Simulation summary

Crystal & Space group & Case & Theory & Remark & Result \\
\hline
HfO2/SiO2/(110) Si heterostructure & - & Si atom (bonded to 3 Si at 2.31 to 2.33 Å; 0.0 Å from the defect's centre; 0.6 Å into the Si from the Si/SiO2 interface at the channel's lower face) at a Si dangling bond (backed by three Si, a centre of the Pb family) (charge -1; 0.6 Å into the Si from the Si/SiO2 interface at the channel's lower face) in a stack & PBEsol ΔSCF on HSE06 geometries & atoms' shifts narrowly missed their lab check; one small model of the interface; the frozen core made Si's shifts 12% too large in test molecules & core-level Si 2p binding-energy shift (relative to the mean line inside the Si without the defect) -1.47 eV; initial-state part of the Si 2p shift (relative to the mean line inside the Si without the defect) -1.47 eV; final-state (screening) part of the Si 2p shift (relative to the mean line inside the Si without the defect) 0.00 eV \\
polar orthorhombic (Pca21) HfO2 with Nb on 6.25% of the cation sites and N on 3.12% of the anion sites & - & stress-free, one quasi-random Hf30Nb2O62N2 cell, single domain, axis 1 the long one and 3 along the polarization as counted from fluorite & HSE06 & not checked against measurements & piezoelectric constant e33 -1.36 C/m²; piezoelectric constant e31 -2.33 C/m²; piezoelectric constant e32 -1.68 C/m²; piezoelectric constant e15 -0.42 C/m²; piezoelectric constant e24 0.63 C/m² \\
F⁻-induced Zr–O bond scission in the ZrO2 model cluster Zr(OH)2F-OZr(OH)3 in water & - & 3 further explicit waters, etchant at 1 mol/L, a path on which the metal first binds the new group & PBE0-D3(BJ)/SMD//B3LYP-D4 & this method missed its lab check; the metal has fewer neighbors than in many solids, so may react far more easily than its film; the metal may hold too few waters; ωB97M-V's barriers on metals are below measured ones; forms with a further bridge, which can be much lower, were left out & Gibbs energy barrier at 25 °C (largest rise from the reactants or any minimum reached first) 50.8 kJ/mol; log10 of the Eyring rate per bond in s⁻¹ (25 °C, 1 mol/L of etchant) 3.9 \\
gaseous RhOBr & - & name: bromooxorhodium & r2SCAN-D4//ωB97X-D3(BJ) & - & electronic energy of the quintet relative to the triplet 0.38 eV \\
amorphous InGaZnO4 with an amorphous Al2O3 overlayer & - & O atom (bonded to 1 Al at 1.72 Å, 1 Zn at 1.87 Å and 1 In at 2.08 Å; 3.1 Å from the defect's centre; 2.0 Å into the amorphous InGaZnO4 from the interface) at an O vacancy with added 2 F (charge 0; 0.5 Å into the amorphous Al2O3 from the interface) in a stack & PBEsol ΔSCF on HSE06 geometries & atoms' shifts narrowly missed their lab check; one small model of the interface; includes a wider rearrangement of the stack; atoms move off their sites & core-level O 1s binding-energy shift (relative to the mean line inside the amorphous InGaZnO4 without the defect) 0.49 eV; initial-state part of the O 1s shift (relative to the mean line inside the amorphous InGaZnO4 without the defect) -0.18 eV; final-state (screening) part of the O 1s shift (relative to the mean line inside the amorphous InGaZnO4 without the defect) 0.67 eV \\
GaN(0001), with three F for every four top Ga atoms & - & - & r2SCAN+rVV10 & the slab has an unscreened polarization field; a thin slab's edges, which may be those of its other face & valence band maximum relative to the vacuum level -8.39 eV; conduction band minimum relative to the vacuum level -5.87 eV \\
PtIn2 & Fm-3m & r2SCAN structure & HSE06 & - & mean Fermi velocity 13.8 ×10⁵ m/s \\
InF3(01-12) & - & reaction InCl2* + F* + HCl(g) → InCl3* + HF(g) at a top In atom (originally bonded to 6 F), 1.17 nm² cell & ωB97M-V//r2SCAN+rVV10 & not checked against measurements; a state may be metastable & reaction energy of the ligand's uptake 0.05 eV \\